With PBE, we obtain for Ge$_2$N$_2$O(010) (space group Cmc2$_1$) (thickness t = 5.8 Å) a mean nearest-neighbor separation of 1.772 Å, a slab thickness d between the centres of the outermost atoms of 4.385 Å and a minimum nearest-neighbour distance of 1.736 Å.
With BLYP, we obtain for ordered Ga$_{0.5}$Al$_{0.5}$As(11-20) (space group R3m) (thickness t = 8.0 Å) a VBM depth below vacuum of 4.86 eV.
Calculations on B substituting for C (next to 4 Nb and 2 Ta) in TaNb3C2N2 (space group Pm) (12.5% B) with PBEsol yield a lattice constant a of 5.175 Å, a unit-cell parameter b of 2.985 Å, a cell length c of 5.707 Å, an average distance from the impurity site to the 6 nearest atoms of 2.260 Å and a lattice volume change on a per-atom basis of 0.681 %.
Calculations on a neutral Ta-on-Al antisite (next to 4 Al, 4 Ta and 4 Ti) in TiTaAl2 (space group C2/m) (36-atom cell) with LDA yield a density of states within about 0.4 eV of the Fermi energy of 0.614 states/eV per atom.
Calculations on a sheet of Sb2SeTe2 (space group R3m) (1 layer) with PET-OMAD-S+D3(BJ) (machine-learned potential) yield a cleavage energy E$_{cl}$ of 0.81 J/m^2.
With PBEsol, we obtain for Sn$_2$GeSTe$_2$ (space group P3m1) a B$_0$ of 44 GPa.
Calculations on Sr2ZrTiO6 (space group Fm-3m) with r2SCAN yield a frequency of the highest optical mode at Γ in the computed cell of 852.8 cm-1.
With PBEsol, we obtain for modified-fluorite ruthenium oxide(110) (thickness t = 3.4 Å) a density of states within about 0.2 eV of the Fermi energy of 0.825 states/eV per atom.
Calculations on a gold-for-silver substitution (Au$_{Ag}$) (site 2 of 2) in Ag$_3$O$_4$ (trisilver tetroxide) (space group P2$_1$/c) (16.7% Au doping) with PBEsol (remark: doubtful) yield a unit-cell parameter b of 9.102 Å, an average distance from the impurity site to the 4 nearest atoms of 1.990 Å and a lattice volume change on a per-atom basis of 1.153 %.
Calculations on cubic antiperovskite Ca$_3$PbO with MACE-MPA-0 (machine-learned potential) yield a modulus of rigidity (Hill average) of 40.09 GPa, a polycrystalline Young's modulus (Hill) of 96.24 GPa, an elastic stiffness constant C$_{11}$ of 94.77 GPa, an elastic stiffness constant C$_{12}$ of 32.86 GPa, an elastic stiffness constant C$_{44}$ of 47.67 GPa and a Poisson's ratio from the Hill-averaged bulk and shear moduli of 0.200.
Calculations on TiTaAl$_6$ (space group Cmmm) with LDA yield a lattice constant a of 5.360 Å, a unit-cell parameter b of 8.499 Å and a cell length c of 5.362 Å.
With PBEsol, we obtain for the (010) surface plane of Y$_2$O$_3$ (yttrium(III) oxide) (space group Pccn) (thickness t = 6.1 Å) a calculated E$_g$^dir of 2.675 eV. In the lab, bulk Y2O3 (Ia-3) shows a band gap of 5.6 eV (approximate).
Calculations on the (100) surface of Ti2SiGe (space group C2/m) (4.4 Å film) with WC yield a density of states within about 0.2 eV of the Fermi energy of 0.509 states/eV per atom.
With PBE, we obtain for ordered In$_{0.25}$Al$_{0.75}$(110) (space group Pmmm) (thickness t = 7.2 Å) an E$_{surf}$ of 0.53 J/m^2.
Calculations on Ge$_7$Si$_5$ (space group C2) with PET-OMat-S (machine-learned potential) yield a modulus of rigidity (Hill average) of 51.55 GPa, a polycrystalline Young's modulus (Hill) of 124.2 GPa, a Poisson's ratio from the Hill-averaged bulk and shear moduli of 0.204 and a theoretical Vickers hardness (H$_v$, empirical model) of 7.784 GPa.
Calculations on a neutral niobium-on-tungsten antisite defect (Nb$_{W}$) (next to 4 Nb and 4 W) in NbW$_4$ (space group I4/mmm) (25-atom cell, W-rich growth conditions) with PET-OMAD-S (machine-learned potential) yield an energy of formation of 0.13 eV.
With PBE, we obtain for NaLaHf$_2$O$_6$ (space group I-42m) an E$_f$ of -3.25 eV/atom.
Calculations on a strontium-for-barium substitution (Sr$_{Ba}$) in cubic perovskite BZO (1 of 8 replaced) with PBEsol yield a substitutional energy of 0.19 eV.
Calculations on a chlorine-for-sulfur substitution (Cl$_{S}$) (site 2 of 6) in NbMoS$_3$Se (space group P3m1) (5.56% Cl doping) with GFN1-xTB (tight binding) (remark: doubtful: it relaxed to a cell whose proportions differ from the given one's by over 8%) yield a density of states within about 0.4 eV of the Fermi energy of 0.568 states/eV per atom.
With r²SCAN+rVV10, we obtain for HfCoNiSi$_2$(010) (space group C2/m) (thickness t = 3.7 Å) a workfunction of 4.80 eV.
Calculations on PtNi$_2$(010) (space group P2$_1$/m) (thickness t = 4.0 Å) with PBEsol yield a magnetic moment per atom of 0.69 μ_B/atom.
With PBEsol, we obtain for Bi2Te3-type diindium tritelluride (remark: doubtful: it includes the strain energy of another functional's geometry) an E$_f$ of -0.23 eV/atom. In experiments on In2Te3 (F-43m), the formation enthalpy is -45.8 kcal/mol (298 K).
With LDA, we obtain for IrPtSi$_2$(100) (space group Pmn2$_1$) (thickness t = 5.3 Å) a workfunction of 5.12 eV.
With optB88-vdW, we obtain for Bi2TeSSe (space group Pm, No. 6) an effective mass of electrons of 0.15 m0.